DFT results

Task: estimate the PET-OMAD-S (machine-learned potential) result for CaLaAuZn (space group No. 216).
Answer: compression modulus 57 GPa

Task: estimate the DFT (PBEsol) result for Al on the B site (AlB) (3-fold site) in alpha-LaB$_3$O$_6$ (substitution level 1/12) (remark: doubtful: the cell isn't fully relaxed).
Answer: substitution energy -0.65 eV

Q: What does SevenNet-l3i5 (machine-learned potential) give for the point defect Pt_Ir in Al₆Cu₂CoIr (space group P3m1, #156) (1 in 4)?
A: The substitution energy is -0.20 eV.

Task: estimate the WC result for the (110) surface of Ti3Ru (space group P4/mmm) (6.4 Å film) (remark: doubtful: it includes the strain energy of another functional's geometry).
Answer: γ$_{surf}$ 2.27 J/m2

Task: estimate the r2SCAN+D3(BJ) result for the ZnInPS(11$\bar{2}$0) surface (space group No. 160) (thickness t = 8.0 Å).
Answer: computed band gap E$_g$ 2.15 eV

Task: estimate the HISS result for a neutral Co vacancy (VCo) in a sheet of CoAlCl$_6$ (supercell size: 32 atoms).
Answer: ionization potential 8.37 eV

Q: What does hybrid DFT (HSE06) give for the YbNi$_2$P$_2$(100) surface (space group No. 139) (thickness t = 11.5 Å)?
A: The E$_{vac}$ − E$_F$ is 4.01 eV.

Task: estimate the MACE-MPA-0 (machine-learned potential) result for I on the Se site (ISe) (site 1 of 2) in Mo$_2$SeTe$_3$ (space group No. 1) (substitution level 1/4) (remark: doubtful: it includes the strain energy of another functional's geometry).
Answer: substitution energy 0.93 eV

Q: What does DFT (r2SCAN) give for Ta$_2$Ni$_3$Zn (space group No. 194)?
A: The mean atomic volume is 13.0 A^3/atom.

Task: estimate the TM result for a (001) thin film of Ta$_4$Mo (around 8 Å thick, {100} surface in the parent cubic setting, substitutional V on the outermost Ta sites).
Answer: density of states within about 0.2 eV of the Fermi energy 1.166 states/eV per atom

Task: estimate the r2SCAN+rVV10 result for Zn on the Li site (ZnLi) (site 2 of 2) in Li$_2$CaHfF$_8$ (space group No. 82) (substitution level 1/4).
Answer: computed largest energy gap near the Fermi level 5.083 eV and computed energy gap between occupied and unoccupied states 0.774 eV

Q: What does DFT (PBEsol) give for V$_4$CoOs$_3$ (space group No. 229)?
A: The density of states within about 0.4 eV of the Fermi energy is 1.159 states/eV per atom, the spin polarization P close to the Fermi level is 5.35 %, the G$_{VRH}$ is 112.6 GPa, the isotropic Young's modulus in the Voigt–Reuss–Hill (VRH) scheme is 299.3 GPa, the maximum atom-resolved spin moment is 1.402 Bohr magnetons and the MCA energy (positive for easy-axis anisotropy) is 0.000 meV atom⁻¹.

Task: estimate the MS-B86bl result for the NbW$_4$Mo(11$\bar{2}$0) surface (space group No. 156) (thickness t = 9.0 Å) (remark: doubtful).
Answer: density of states within about 0.2 eV of the Fermi energy 0.647 states/eV per atom

Task: estimate the DFT (PBEsol) result for Hf substituting for Y in YScPt (space group P31m) (1 in 9).
Answer: density of states within about 0.4 eV of the Fermi energy 0.955 states/eV per atom

Q: What does BEEF-vdW give for a neutral Ga vacancy (VGa) (next to 2 Ga and 8 Nb) in Nb$_{10}$Ga$_3$Sn$_3$ (space group No. 1) (supercell size: 32 atoms)?
A: The density of states within about 0.4 eV of the Fermi energy is 0.702 states/eV per atom.

Task: estimate the HISS+SOC result for the Mg$_2$HfO$_4$(100) surface (space group No. 12) (thickness t = 15.8 Å).
Answer: computed E$_g$^dir 6.480 eV

Task: estimate the DFT (r2SCAN) result for CoTi$_2$Se$_4$ (space group No. 12).
Answer: computed band gap E$_g$ 0.00 eV

Q: What does DFT (LDA) give for Mn$_6$B$_2$Si (space group No. 71)?
A: The density of states within about 0.4 eV of the Fermi energy is 1.099 states/eV per atom.

Q: What does DFT (r2SCAN) give for the (100) surface of HfPd5Cu2 (space group I4/mmm) (4.0 Å film)?
A: The E$_{vac}$ − E$_F$ is 4.74 eV.

Q: What does DFT (r2SCAN) give for the Hf$_3$Pd$_5$(110) surface (space group No. 123) (thickness t = 4.8 Å)?
A: The avg. NN distance r$_{NN}$ is 2.635 angstrom, the vertical distance between the film's topmost and bottommost nuclei is 2.324 angstrom and the shortest interatomic contact is 2.605 angstrom.

Q: What does GAM give for a neutral In vacancy (VIn) in ScZnIn$_2$ (space group No. 123) (supercell size: 32 atoms)?
A: The density of states within about 0.4 eV of the Fermi energy is 0.464 states/eV per atom.

Q: What does OFR2 give for Ga on the Au site (GaAu) in CrPt$_6$Au (space group No. 123) (substitution level 1/4)?
A: The density of states within about 0.4 eV of the Fermi energy is 1.046 states/eV per atom, the spin polarization P close to the Fermi level is 29.66 % and the maximum atom-resolved spin moment is 2.685 Bohr magnetons.

Q: What does r2SCAN+D3(BJ)-ATM give for CaAg6Al6 (space group C2/m)?
A: The density of states within about 0.4 eV of the Fermi energy is 0.269 states/eV per atom.

Q: What does DFT (LDA) give for the (110) surface of Sc6As2S (space group C2/m) (7.0 Å film)?
A: The density of states within about 0.2 eV of the Fermi energy is 1.550 states/eV per atom.